compound  symmetry  theory  remark  result
SrRu₂Ga₃  P6/mmm  PET-MAD-S 1.6 (machine-learned potential)  -  E_form -0.41 eV per atom
LuGaCO  R3̄m  DFT-HSE06  without LO-TO splitting  highest phonon wavenumber at q = 0 (without LO–TO splitting) 674 cm-1
NiCu₃  Pm3̄m  DFT-HSE06  -  E_form 0.07 eV per atom
ScIn2Ga2N5  R3m  MACE-MPA-0 (machine-learned potential)  -  K0 119 GPa